First-principles data

HSE06 predicts that a C dangling bond (backed by three Si) near the interface of SiO2 on the polar faces of 4H-SiC (model 4) (0.9 Å into the 4H-SiC from interface 2, the C face, (000-1), of 4H-SiC against SiO2) (remark: one site in one model; this method failed its lab check) has a transition level above valence band of 4H-SiC (0/-1) of 1.54 eV, a transition level below conduction band of 4H-SiC (0/-1) of 1.60 eV, a transition level above valence band of amorphous SiO2 (0/-1) of 4.03 eV and a transition level below conduction band of amorphous SiO2 (0/-1) of 3.44 eV.
ωB97M-V//r2SCAN+rVV10 gives NMe3 adsorbed on amorphous Si3N4 with 4.3 NH2 and 4.3 NH per nm² (coverage 0.86 × 10¹⁴ cm⁻², molecular state) (remark: not checked against measurements; one small patch, and a learned potential made the glass; the surface is metastable, as it has a lower form) an adsorption energy (negative if bound) of -0.62 eV.
HISS gives O interstitial defect in a low-density amorphous InGaZnO₄ network (4.75 g cm⁻³) (peroxide-type site, coordination in charge state 0: O_a (Zn 2.01 Å, In 2.25 Å), O_b (Ga 1.90 Å, In 2.27 Å)) (remark: a learned potential made the glass; not checked against measurements, and a related check on crystals missed; one site in one model) a transition level below conduction band (0/-2) of 1.31 eV and a transition level above valence band (0/-2) of 2.14 eV.
rev-vdW-DF2 on r2SCAN+rVV10 geometries gives the reaction Si-H + HF → Si-F + H2 of one molecule with one Si-H bond in hydrogenated amorphous silicon carbide (SiC:H) with 42% H (modelled as Si40C44H60) (at one 1.49 Å bond picked as typical, with the attacked Si bonded to 2 H and 2 C, and the leaving H to 1 Si) (remark: the same calculation in r2SCAN+rVV10 missed its lab check on reaction energies; the glass is a bond-switching model) a reaction energy (from the free gas and the empty glass, with the by-product removed to the gas, negative if favourable) of -1.21 eV.
r2SCAN gives a-HfO₂/a-InGa₃Zn₂O₈ interface with a nearby oxygen vacancy (mixed Ga/In coordination (2 Ga, 1 In), 5.0 Å inside a-InGa₃Zn₂O₈ from interface 2) (remark: one site in one model; one charge is only metastable; a nearby site is lower; a lower state of another sort isn't counted; includes a wider rearrangement of the stack; not converged with the cell's size; a lower structure may be missing; the same calculation in HSE06 missed its lab check) a transition level above valence band of amorphous InGa3Zn2O8 (+2/+1) of 3.04 eV.
a collision-limit estimate on PBE0-D3(BJ) with Lindemann falloff predicts that the gas-phase reaction Al(C2H5)2Cl → Al(C2H5)2 + Cl (remark: not checked against measurements) has a log10 of an upper bound on the rate constant in s⁻¹ (300 °C, in 100 Pa of N2) of -28.7.
r2SCAN+rVV10 gives tetragonal (P42/nmc) ZrO2 with La on 3.12% of the cation sites, Al on 3.12% of the cation sites and compensating vacancies on 1.56% of the O sites (stress-free, one quasi-random Zr30LaAlO63 cell) (remark: this method missed its lab check) a mean static permittivity (at fixed strain) of 43.5, a lowest principal static permittivity (at fixed strain) of 21.3, a middle principal static permittivity (at fixed strain) of 48.7 and a highest principal static permittivity (at fixed strain) of 60.5.
ωB97M-V/SMD//B3LYP-D4 with 12 explicit outer waters and a learned potential's vibrations predicts that the aqueous conversion of [MoO2(C3H3O4)(OH)(H2O)] (octahedral, singlet, ligand bound by 2 carboxyl O, protonated at carboxyl O) to [MoO2(C3H3O4)(OH)(H2O)2] (octahedral, singlet, ligand bound by 1 carboxyl O, protonated at carboxyl O) (balanced by liquid water; ligand, in any protonation state: malonate) (remark: not checked against measurements; unsure by about 10 kJ/mol) has a standard Gibbs energy change at 25 °C of 3.0 kJ/mol.
DLPNO-CCSD(T)/CBS//B3LYP-D4 plus ωB97M-V/SMD solvation predicts that the aqueous cleavage of the B-N bond of B(OH)2-NHBH2 (a cluster model of boron nitride) by HF2⁻ (1 M etchant, 3 more waters treated explicitly, associative channel) (remark: this method missed its lab check; in ωB97M-V/SMD it lies below a neighboring minimum, so is no barrier from that side) has a Gibbs energy of the third transition state relative to the separated reactants (B-N breaks, 25 °C) of 61.6 kJ/mol.
ωB97M-V without VV10//ωB97X-D3(BJ) predicts that gaseous W(CO)5 (name: pentacarbonyltungsten) has a dipole moment of 2.95 D.
r2SCAN+rVV10 gives the band of the antisymmetric N-H stretch of weakly hydrogen-bonded NH2 bonded to Ga (6 modes per cell) on (NH₂ + H)/GaN(10-10) at full coverage (one NH₂ atop each surface Ga, one H atop each surface N) (computational cell 1.0 nm² in area) a harmonic wavenumber (intensity-weighted mean) of 3512 cm-1 and a harmonic wavenumber with D in place of H of 2581 cm-1.
HSE06 gives the Al vacancy neighboring a Ge atom occupying an Al lattice site in alpha-alumina [R-3c] (charge +1, spin 3/2, about C3 symmetry, nucleus: Ge with 6 O at 1.86 to 1.94 Å, part of the defect, 3.82 Å from the atom with the most spin) (remark: a state with opposed spins is lower; the ground state is unsure; the isotropic part lacks core polarization) an isotropic ⁷³Ge hyperfine coupling a of 0.34 MHz and an axial ⁷³Ge hyperfine coupling b (A∥ = a + 2b) of -0.03 MHz.
B3LYP-D4/C-PCM with no outer waters predicts that aqueous [VOF4]²⁻ (distorted square pyramidal, doublet) has a bond length from V to F of 1.907 Å and a bond length from V to oxo of 1.615 Å.
r2SCAN+rVV10 on r2SCAN geometries gives one impact of a neutral 8 eV He atom on pristine tungsten (100) surface (incident along the normal, on a line that passes 1.21 Å from W at the top and 1.58 Å from W at the top, slab at 0 K, at the moment of the greatest force on the projectile) (remark: not checked against measurements; one trajectory, not a mean) a potential energy (relative to the slab at rest and the projectile far away) of 7.20 eV.
CCSD(T)//ωB97X-D3(BJ) predicts that the gas-phase dissociative electron attachment e⁻ + SiI(NMe2) → SiI⁻ + NMe2 (remark: not checked against measurements) has a thermochemical threshold energy at 0 K of 2.42 eV.
PBEsol (partly with r2SCAN force constants) + T-matrix predicts that Mo on C's site in 4H-SiC [P63mc] (4H polytype, hexagonal (h) C site, neutral, Mo relaxed off the site, like an interstitial beside a vacancy) (remark: not checked against measurements; from a small supercell, whose images affect the defect strongly) has a resonant phonon-scattering frequency of 4.9 THz.
ωB97M-V/C-PCM//B3LYP-D4 gives the silicon nitride wet-etch step in which water, aided by H₃PO₄, cleaves the Si-N bond of the model cluster Si(NHSiH₃)F₂-NHSiH₃ in aqueous solution (1 M etchant, 3 more waters treated explicitly, associative channel) (remark: this method missed its lab check; the change with temperature is unreliable; ωB97M-V's Si-N barriers are far below those from measured etch rates) a log10 of the Eyring rate per bond in s⁻¹ (80 °C, 1 mol/L of etchant) of 1.9 and a log10 of the Eyring rate per bond in s⁻¹ (160 °C, 1 mol/L of etchant) of 3.0.
PBEsol on r2SCAN+rVV10 geometries predicts that Yb substituting for Al at the 180° domain wall on (10-10) in wurtzite AlN (zigzag inversion domain boundary (IDB*), charge state q = 0, one defect per 185 Å² of wall, planar wall motion) (remark: not checked against measurements) has a barrier for the wall to step through the defect (easier direction) of 5.522 eV, a barrier for the wall to step through the defect (harder direction) of 5.662 eV, a highest overall climb for the wall to pass the defect (easier direction) of 5.665 eV, a highest overall climb for the wall to pass the defect (harder direction) of 5.665 eV and a barrier for the same area of wall without the defect of 5.594 eV.
r2SCAN on r2SCAN+rVV10 geometries gives one N2 molecule in Si₂₇C₁₈O₄₅H₅₄ supercell representing low-k OSG (SiCOH) with 2 terminal methyls per 3 Si (at the limiting aperture of a single model cell, centered 1.8 Å from the closest atom of the undeformed glass, with a nearest contact of 2.45 Å from diffusant N to network H) (remark: not checked against measurements; the glass is a bond-switching model; the gas only turns or shifts at the saddle; the top is approximate, as no saddle converged) a barrier to permeation (highest point of the easiest path through the glass, relative to the free gas) of 0.36 eV and a barrier to diffusion (highest point of the easiest path through the glass, relative to the lowest site) of 0.38 eV.
r2SCAN+rVV10 predicts that Ti(OMe)4 adsorbed on Si(100)-(2×1), with one Cl on each dimer atom (coverage 0.85 per nm², intact) (remark: at best metastable, as a reacted form is lower in r2SCAN+rVV10) has a deformation energy of the surface of 0.00 eV, a deformation energy of the adsorbate of 0.03 eV, an interaction energy of the deformed adsorbate and surface of -0.54 eV and a nonlocal dispersion term of the adsorption energy of -0.35 eV.
transition-state theory on ωB97M-V//r2SCAN+rVV10 gives the reaction O-H* + Ru(EtCp)2 → O-Ru(EtCp)* + EtCpH (Ru(EtCp)2 = bis(ethylcyclopentadienyl)ruthenium) at a full inhibitor layer of (dimethylamino)dimethyl(octyl)silane (bound by SiMe2(nOct)(NMe2) + H* → SiC10H23* + C2H7N; 0.7 per nm²) on methylated amorphous SiO₂ as a model for SiOCH, with 2.8 Si–CH₃ nm⁻² and 1.4 OH nm⁻² (10 Pa gas pressure, 1.45 nm² cell) (remark: not checked against measurements; one patch of a glass that a learned potential made; the slab may have a lower form; with estimated vibrations) a Arrhenius activation energy of the reaction from the adsorbed state (250 °C) of 2.57 eV, a log10 of the rate constant of the reaction from the adsorbed state in s⁻¹ (250 °C) of -11.5, a log10 of the reverse rate constant in s⁻¹ (250 °C) of 6.6, a Arrhenius activation energy of desorption of the gaseous product (250 °C) of 1.47 eV, a log10 of the rate constant of desorption of the gaseous product in s⁻¹ (250 °C) of 5.1 and a log10 of the reaction probability per collision (250 °C) of -24.5.
RPBE//rev-vdW-DF2 predicts that the reaction Ru(MeCp)2(g) → Ru(s) + 17/2 C(s) + 7/2 CH4(g) (remark: this method missed its lab check, putting depositions too far uphill) has an electronic reaction energy of -3.43 eV, a reaction free energy with each gas at 1 bar (200 °C) of -4.95 eV, a reaction free energy with each gas at 1 bar (300 °C) of -5.23 eV and a reaction free energy with each gas at 1 bar (400 °C) of -5.50 eV.
rev-vdW-DF2//r2SCAN+rVV10 gives the ligand transfer F* + SiCl2(CH3)2 → Cl* + SiFCl(CH3)2, which hands Cl to a top Sn atom (originally bonded to 6 F) on SnF₄(001) (periodic surface cell, 1.65 nm² in area) (remark: not checked against measurements) an adsorption energy before reaction (negative if bound) of -0.54 eV, a reaction energy (from the separated reactants to the separated products) of -0.76 eV, a reaction energy (from the separated reactants to the adsorbed products, before desorption) of -1.11 eV and a desorption energy of the gaseous product of 0.36 eV.
HSE06-D3(BJ)//r2SCAN+rVV10 predicts that the ligand transfer F* + BCl3 → Cl* + BFCl2, which hands Cl to a top Zr atom (originally bonded to 6 F; already with 2 Cl in place of as many F) on β-ZrF₄(100) surface (periodic surface cell, 1.54 nm² in area) (remark: r2SCAN+rVV10 missed its lab check on barriers) has an activation barrier (from the adsorbed state) of 0.90 eV, a transition-state energy (relative to the separated reactants) of 0.42 eV and a reverse barrier (from an intermediate) of 0.20 eV.
PBE0-D3(BJ)//ωB97X-D3(BJ) gives gaseous SiMe2F2 (name: difluorodimethylsilane) (remark: not checked against measurements) a vertical ionization energy of 11.14 eV and an adiabatic ionization energy of 10.41 eV.
LAK with a full core hole on r2SCAN geometries predicts that an O atom (of a hydroxyl; neighbours Zn at 2.06 Å (which has 4 O), In at 2.28 Å (6 O), In at 2.29 Å (6 O); H at 0.972 Å; 0.97 Å from the defect) at interstitial H (charge +1; as a hydroxyl; nearest metals Zn at 2.5 Å, In at 2.6 Å, In at 2.6 Å, Zn at 2.6 Å and Zn at 2.9 Å) in amorphous In-Zn-O with In:Zn = 1:1 (1 eV smearing, energy calibration from the experimental ZnO peak position) (remark: not checked against measurements; a learned potential made the glass; includes a lasting rearrangement of the glass) has a peak cross-section of the O K-edge absorption (1st of 2 peaks) of 1.58 Mb and a peak cross-section of the O K-edge absorption (2nd of 2 peaks) of 0.95 Mb.
HSE06 predicts that interstitial chlorine in amorphous indium gallium zinc oxide (In:Ga:Zn = 1:3:2) (at a site where it rests at charge -1 as a chloride ion, with Cl bonded to Zn at 2.52 Å, Ga at 2.59 Å, Ga at 2.64 Å, In at 2.93 Å, Fermi level at the conduction band minimum, against ½Cl2) (remark: a learned potential made the glass; not checked against measurements; one site in one model; includes a lasting rearrangement of the glass) has a formation energy (charge -1) of -1.28 eV.
r2SCAN+rVV10 predicts that Ca/Nb co-substituted Pca2₁ HfO₂ (Ca on 3.12% of cation sites, Nb on 6.25% of cation sites) (zero external stress, one Hf₂₉Nb₂CaO₆₄ SQS supercell, one domain, index 1 for the long axis and 3 for the polar axis, pointing along P relative to fluorite) has a clamped-ion piezoelectric constant e33 of 0.62 C/m², an internal-strain part of the piezoelectric constant e33 of -2.00 C/m² and a clamped-ion elastic constant C33 of 449 GPa.
DD-RSH-CAM predicts that interstitial Li in 2H-WS2 [P63/mmc] has a distance from the Li atom to its nearest neighbour, S (charge +1) of 2.43 Å.
HISS + one-dimensional multiphonon theory with HSE06 coupling predicts that interstitial Ga in beta-Ga2O3 [C2/m] (net spin 0 μB at charge +3 and 1 μB at charge +2) (remark: one charge is never the lowest (negative U); from an extrapolated curve; near or past the s-wave limit, so it only shows fast capture; such values missed their lab check badly, and real capture can be far faster) has a direct multiphonon capture cross-section at 300 K (electron capture at charge +3) of 2.6e-12 cm².
PBEsol ΔSCF on r2SCAN+rVV10 geometries gives an O atom (in C6H18HfN3O3; bonded to H and O; donating an H bond to O) of the adsorbed product of the step O-Hf(NMe2)3* + O3 → O-Hf(NMe2)2(NMeCH2-OOOH)* (earlier: Hf(NMe2)4 binds at O-H and loses NMe2 as HNMe2) on hydroxylated monoclinic HfO2(-111), with 2.3 terminal OH and 2.3 bridging OH per nm² (coverage 0.76 per nm²) (remark: not checked against measurements; the product may have lower forms; less sure, as electrons probably drifted into a level that the hole pulls down) a core-level O 1s binding-energy shift (relative to O bonded to O in gaseous O3) of -3.25 eV.
PBEsol predicts that rutile TiO2 with 2 La for Ti and 1 O vacancy in 8 formula units (lowest arrangement found, (110) film at +2% biaxial strain, space group P1, the ideal rutile cell's axes a ≤ b, single domain at 0 K and fixed strain) (remark: the same calculation in r2SCAN+rVV10 missed its lab check; the rutile cell is partly reconstructed; for one orientation of the dopants; undoped rutile TiO2 comes out much too soft) has a mean static permittivity of 29.9, a static permittivity normal to the film of 14.0, a static permittivity along a of 31.0, a static permittivity along b of 32.3 and a static permittivity along c of 26.3.